Task: estimate the r2SCAN+rVV10 result for the reaction [C2H3O2]* + Hf(MeCp)2Me(OMe) → Me* + [C2H3O2]Hf(MeCp)2(OMe) (Hf(MeCp)2Me(OMe) = methoxo(methyl)bis(methylcyclopentadienyl)hafnium) at a full inhibitor layer of acetic acid (bound by AcOH + OH* → C2H3O2* + H2O; 3.4 per nm²) on amorphous SiO2 surface with an OH density of 4.1 nm⁻² (1.45 nm² surface unit cell) (remark: an unconfirmed saddle; one patch of a glass that a learned potential made; the slab has a lower form).
Answer: reacting Hf-O distance at the transition state 3.77 Å, reacting C-Si distance at the transition state 2.41 Å, reacting Hf-C distance at the transition state 2.41 Å and reacting O-Si distance at the transition state 1.69 Å

Q: What does r2SCAN+rVV10 give for the reaction [CH2O]* + HfCp2Me2 → Me* + [CH2O]Hf(C5H5)2Me* (HfCp2Me2 = bis(cyclopentadienyl)dimethylhafnium) at a full inhibitor layer of trimethoxy(propyl)silane (bound by Si(nPr)(OMe)3 → SiC5H13O2* + CH2O* + ½ H2; 2.0 per nm²) on bare W(110) surface (1.48 nm² surface unit cell) (remark: an unconfirmed saddle)?
A: The reacting Hf-O distance at the transition state is 2.77 Å, the reacting Hf-C distance at the transition state is 2.62 Å and the reacting C-W distance at the transition state is 2.38 Å.